- Mg2Cd4Se3Te3 (Cm), In substituting for Mg (next to 3 Se and 1 Te), 1 in 6: mBEEF computed widest gap near the Fermi level 0.821 eV, computed gap between filled and empty levels 0.000 eV
- TbHO2 (P21/m), (010) surface, 7.3 Å film: PET-OMat-S (machine-learned potential) surface energy 0.90 J/m2
- MgMoN2 (P63/mmc), Er substituting for Mo, 1 in 8: r²SCAN computed gap between filled and empty levels 0.000 eV
- orthorhombic Ti2RuNiGe2 (Pmn21, No. 31), (100) surface plane, 3.8 Å thick: HSE (remark: doubtful: it includes the strain energy of another functional's geometry) surface energy 1.98 J/m2
- triclinic Ca10LiIn (P-1, No. 2): HISS (remark: doubtful) density of states within about 0.4 eV of the Fermi level 0.770 states/eV per atom
- W4MoS10 (R3m), P substituting for S (site 5 of 10), 1 in 30: optPBE-vdW (remark: doubtful: it includes the strain energy of another functional's geometry) substitution energy 1.82 eV
- rhombohedral TaNbMo2C3 (R3m, No. 160), neutral V_Mo center (3-fold site), 28-atom supercell: GGA-PBEsol density of states within about 0.4 eV of the Fermi level 0.384 states/eV per atom
- monoclinic In3PAs2 (P21, No. 4), neutral V_In center (site 2 of 3), 24-atom supercell, elemental reference states: r²SCAN formation energy 4.25 eV
- hexagonal La3MnGaS7 (P63, No. 173), neutral H_i center, 24-atom supercell: PBEsol+DMFT (remark: not the ground state) largest lasting moment of a d shell in the paramagnet 4.744 μB, largest instantaneous moment of a d shell 4.772 μB
- trigonal TaNbC (P3m1, No. 156), vanadium dopant on a niobium site, 11.1% V doping: r²SCAN lattice constant a 3.110 Å, lattice constant c 4.944 Å, mean distance from the doped site to its 3 nearest neighbours 2.112 Å, change in volume per atom -1.211 %
- trigonal CdZn2STe2 (P3m1, No. 156): SevenNet-0 (machine-learned potential) volume 28.4 Å³/atom
- orthorhombic CaZnO2 (Pnma, No. 62), (001) surface plane, 5.3 Å thick: DFT-LDA ionization potential 6.05 eV
- tetragonal Cr4Al (I4/m, No. 87), (110) surface plane, 13.6 Å thick: GGA-PBEsol density of states within about 0.2 eV of the Fermi level 0.652 states/eV per atom
- orthorhombic Pb2CdTe3 (Immm, No. 71): GGA-PBEsol volume 31.2 Å³/atom
- monoclinic Pt2Pd2Ni5 (C2/m, No. 12): GGA-PBEsol density of states within about 0.2 eV of the Fermi level 1.576 states/eV per atom, spin polarisation near the Fermi level -65.26 %, shear modulus (Hill average) 88.79 GPa, Young's modulus (Hill average) 236.0 GPa, largest spin moment on one atom 0.800 μB, Poisson's ratio (Hill average) 0.329
- Sc3Pd2Al2Ga2 (Pm): optB88-vdW density of states within about 0.4 eV of the Fermi level 0.592 states/eV per atom
- rhombohedral Ca3Pd2 (R-3, No. 148), neutral Pd_Ca center (14-fold site), 30-atom supercell: HSE density of states within about 0.4 eV of the Fermi level 0.360 states/eV per atom
- tetragonal SrCu2B2O6 (I4/mcm, No. 140), Ba_Sr center, 1 out of 4: HSE (remark: not the ground state; doubtful: it includes the strain energy of another functional's geometry) substitution energy 0.09 eV
- Y2RhGa3, (10-10)-oriented slab, thickness ≈ 14 Å, indices referred to the ordered cell, In substituted for the outermost Ga: HSEsol work function 3.35 eV
- orthorhombic Cs2LiAgBr2Cl2 (Pmm2, No. 25): rVV10 electron effective mass 0.36 m_e
- TlSe-type In0.5Ga0.5Te (I4/mcm, No. 140), (100) surface plane, 12.4 Å thick: r²SCAN+rVV10 electron affinity 4.79 eV
- Mo3Ga2B2 (Immm): r²SCAN volume 12.5 Å³/atom
- tetragonal FeZn2 (I41/amd, No. 141), (001) surface plane, 10.9 Å thick: HSEsol magnetic moment 0.91 μB/atom
- trigonal Ba2MgF6 (P-3m1, No. 164), (10-10) surface plane, 19.9 Å thick: SevenNet-0 (machine-learned potential) surface energy 0.59 J/m2
- tetragonal Sc2ZrPd (P4/mmm, No. 123): vdW-DF3-opt2 density of states within about 0.4 eV of the Fermi level 1.107 states/eV per atom
- orthorhombic K2CuPbN6O12 (Fmmm, No. 69): PBEsol+DMFT largest lasting moment of a d shell in the paramagnet 0.758 μB, largest instantaneous moment of a d shell 0.907 μB
- tetragonal LaCuNiGe2 (I-4m2, No. 119), (100) surface plane, 4.2 Å thick: r²SCAN work function 3.75 eV
- tetragonal Nd2CuZn4Ga3 (P-4m2, No. 115): GGA-PBEsol computed band gap 0.00 eV
- SrTiN2, (100)-oriented slab, ca. 10 Å thick, outermost titanium exchanged for germanium: HISS+SOC computed smallest direct gap 2.378 eV
- orthorhombic ordered BaSe0.25Te0.75 (Cmmm, No. 65): DSH computed widest gap near the Fermi level 2.955 eV, computed gap between filled and empty levels 2.955 eV
- tetragonal MgAgZn2Se4 (I-42m, No. 121), Cu_Zn center, 1 out of 8: GGA-PBEsol density of states within about 0.4 eV of the Fermi level 0.520 states/eV per atom
- Nb5Pd4As4, (110)-oriented slab, ≈7-Å-thick layer: OFR2 work function 4.11 eV